Simulation summary

Task: estimate the mBJ result for Ru2TiGe (space group Fm-3m).
Answer: calculated difference between the lowest direct gap and the fundamental band gap in mBJ 0.26 eV

Q: What does mBJ give for GeMn3O8 (space group Cmmm)?
A: The calculated difference between the lowest direct gap and the fundamental band gap in mBJ is 0.00 eV.